DFT results

DFT-PBEsol run on rhombohedral Ti2Si5C7 in R3m, (0001) plane strained biaxially by -0.75% finished: electron effective mass = 0.53 electron masses